Crystal	Case	Method	Remark	Log10 of the uptake rate on W(110) over that on SiO2 (150 °C)	Log10 of the uptake rate on W(110) over that on SiO2 (250 °C)	Log10 of the uptake rate on W(110) over that on SiO2 (350 °C)
bare W(110) versus amorphous SiO2 with 4.1 OH per nm²	initial uptake of bis(diethylamino)silane after the inhibitor aniline (100 Pa; a layer with a one-molecule gap in each cell wherever it stays), precursor at 10 Pa	transition-state theory on optB88-vdW//r2SCAN+rVV10 (no better than guessing on published processes)	r2SCAN+rVV10 missed its lab check on sticking probabilities; first steps on ideal surfaces, not a film's selectivity; one patch of a glass that a learned potential made; the reference surface relaxed to a lower form; the slab has a lower form; this approach missed its lab check on selectivity; uptake on W(110) may be too high	0.0	0.0	0.3